With PET-OMAD-S (machine-learned potential), we obtain for Sc substituting for Sn in Au5Sn (space group R32) (1 in 4) a substitution energy of -2.33 eV. With HSE06, we obtain for the Mg_Pb defect in rhombohedral Sc3BPb (space group R-3m, rhombohedral) (1 out of 7) (remark: doubtful: it includes the strain energy of another functional's geometry) a substitution energy of 2.63 eV. Calculations on the Rh_Co defect in full-Heusler FeCo2Si (1 out of 16) with LDA (remark: doubtful: it includes the strain energy of another functional's geometry) yield a substitution energy of 0.12 eV. With r2SCAN, we obtain for the Al_Si defect in hexagonal Y5Si3 (space group P6_3/mcm, hexagonal) (1 out of 12) a substitution energy of 1.24 eV. Calculations on the Cd_Ga defect in orthorhombic GaTi4N2 (space group Cmcm, orthorhombic) (1 out of 6) with HSE06 yield a substitution energy of 1.92 eV. With PBEsol, we obtain for the Al_B defect in a sheet of AgBSe2 (1 out of 8) a substitution energy of -1.52 eV. With MS0, we obtain for Zr substituting for Nb (3-fold site) in HfNb2WC3 (space group R3m) (1 in 14) (remark: doubtful: it includes the strain energy of another functional's geometry) a substitution energy of 0.02 eV. Calculations on the Cd_Sn defect in cubic SnZnCa (space group F-43m, cubic) (1 out of 8) with PBEsol yield a substitution energy of 1.18 eV. Calculations on the P_N defect in cubic Zr3MgN (space group Pm-3m, cubic) (1 out of 8) with r2SCAN yield a substitution energy of 2.45 eV. With r2SCAN, we obtain for the Br_Ge defect (site 1 of 2) in germanium-III (1 out of 48) a substitution energy of 1.30 eV. With N12, we obtain for Cl substituting for S (next to 1 Hg and 3 Zn) in Cd2HgZn3S6 (space group P3m1) (1 in 18) (remark: doubtful: it includes the strain energy of another functional's geometry) a substitution energy of 0.87 eV. With PBEsol, we obtain for the Ni_Cr defect in rhombohedral FeCrY2 (space group R3m, rhombohedral) (1 out of 7) a substitution energy of -0.62 eV. With r2SCAN+SOC, we obtain for S substituting for As in BaCu4As2 (space group R-3m) (1 in 8) (remark: doubtful: it includes the strain energy of another functional's geometry) a substitution energy of -0.29 eV. Calculations on the La_Sr defect (site 2 of 2) in monoclinic Al3ZnSr2 (space group Cm, monoclinic) (1 out of 8) with N12 (remark: doubtful: it includes the strain energy of another functional's geometry) yield a substitution energy of -1.07 eV. With PET-OMat-S (machine-learned potential), we obtain for the Ga_Al defect (4-fold site) in monoclinic Al2PdLa2 (space group C2/m, monoclinic) (1 out of 12) a substitution energy of -0.18 eV. Calculations on As substituting for Sn (site 1 of 4) in Sn2Si3 (space group Cm) (1 in 12) with PET-OMAD-S (machine-learned potential) yield a substitution energy of 0.26 eV.